When In3GaAs3P (P4/mmm) is calculated with SCAN, the DOS within ~0.2 eV of E_F is 0.525 states/eV per atom.

When YPd (Cmcm, orthorhombic) is calculated with rSCAN, the DOS within ~0.2 eV of E_F is 0.655 states/eV per atom and the ⟨v_F⟩ is 4.898 10⁵ m/s.

When Ni₇Ge (P-6m2, hexagonal) (+3.6% biaxial (0001) strain at constant perpendicular cell length) is calculated with rVV10, the DOS within ~0.2 eV of E_F is 1.695 states/eV per atom, the spin polarisation in the vicinity of the Fermi level is -69.20 %, the max. atomic spin moment m_s is 0.686 μB, the strain energy is 35.52 meV per atom and the half-trace of the in-plane stress tensor (compression negative) is 12.43 GPa.

When La₂Zn₂Cu (C2/m, monoclinic) is calculated with HSE06 hybrid DFT, the DOS within ~0.2 eV of E_F is 0.595 states/eV per atom.

When HfZr₅GaSb₂ (Amm2, orthorhombic) (biaxially strained by -3% in the (001) plane) is calculated with vdW-DF3-opt1, the DOS within ~0.2 eV of E_F is 0.350 states/eV per atom.

We ran BEEF-vdW on Sc₄Ag₂MgAl (R-3m, rhombohedral) and found that its DOS within ~0.2 eV of E_F is 1.125 states/eV per atom.

We ran rev-vdW-DF2 on Ge₃Sn₂C₃ (P-6m2, hexagonal) and found that its DOS within ~0.2 eV of E_F is 0.390 states/eV per atom.

We ran r2SCAN meta-GGA on CdHg₂ZnTe₄ (R3m, rhombohedral) (lattice fixed to that of PbHg₂ZnTe₄) and found that its DOS within ~0.2 eV of E_F is 0.511 states/eV per atom.

We ran r2SCAN meta-GGA on BaSrNi₆ (R-3m, rhombohedral) (under 6 GPa pressure) and found that its DOS within ~0.2 eV of E_F is 0.793 states/eV per atom.

When RbTiBr₃ (P6₃/mmc, hexagonal) is calculated with DFT (PBEsol), the DOS within ~0.2 eV of E_F is 0.540 states/eV per atom, the spin polarisation in the vicinity of the Fermi level is 77.61 % and the max. atomic spin moment m_s is 1.021 μB.

When SrAg₂Pt (Cmcm, orthorhombic) is calculated with v2-sregTM, the DOS within ~0.2 eV of E_F is 0.332 states/eV per atom.

We ran PBEsol+SOC on CuFe2Se4 (C2/m) and found that its DOS within ~0.2 eV of E_F is 0.613 states/eV per atom, its max. atomic spin moment m_s is 0.821 μB and its largest absolute orbital contribution to an atom's magnetic moment is 0.022 μB.

When CoIrNi₂Cu₂ (C2/m, monoclinic) is calculated with r2SCAN meta-GGA, the DOS within ~0.2 eV of E_F is 0.829 states/eV per atom, the spin polarisation in the vicinity of the Fermi level is -50.56 % and the max. atomic spin moment m_s is 2.013 μB.

When Ge₃Si₆C (Imm2, orthorhombic) (lattice fixed to that of Sn₃Si₆C) is calculated with DFT (PBEsol), the DOS within ~0.2 eV of E_F is 0.072 states/eV per atom.

When TiVNiSi₃ (Amm2, orthorhombic) is calculated with DFT (PBEsol), the DOS within ~0.2 eV of E_F is 0.623 states/eV per atom.

We ran MVS on VPt₂S₄Te₂ (C2/m, monoclinic) and found that its DOS within ~0.2 eV of E_F is 0.388 states/eV per atom and its max. atomic spin moment m_s is 1.516 μB.